Calculated properties

At the DFT (r2SCAN) level, Mg$_{3}$Fe$_{8}$Al in P3m1, trigonal shows a volume of 14.0 Å³ per atom.
At the DFT (r2SCAN) level, Ti$_{2}$Cr$_{3}$Si in P6$_{3}$/mmc, hexagonal shows an energy of formation of -0.22 eV per atom.